Computed values

Within r2SCAN+SOC, the (100) CuHfPt₂ surface in I4/mmm, tetragonal (5.9 Å thick) is found to have a workfunction of 4.64 eV. the (100) LaRuSn₃ surface in I4mm, tetragonal (4.7 Å thick) was studied in optPBE-vdW, where its workfunction equals 4.03 eV.